Calculated properties

DFT (r2SCAN) gives the complex formed by zinc-site silver and oxygen-site fluorine (Ag_Zn–F_O) in B4 ZnO (net charge 0 e) (remark: such values missed their lab check, which had only other elements) an initial-state Zn 2p core-level binding-energy shift relative to the perfect crystal, averaged over 2 atoms 2.6 Å from the defect center of 0.46 eV, an initial-state Zn 2p core-level shift ΔEB with respect to the perfect crystal for the atom at 2.7 Å from the defect centre of 0.46 eV, an initial-state Zn 2p core-level binding-energy shift relative to the perfect crystal, averaged over 2 atoms 3.9 Å from the defect center of -0.12 eV and an initial-state Zn 2p core-level binding-energy shift relative to the perfect crystal, averaged over 2 atoms 4.2 Å from the defect center of -0.15 eV.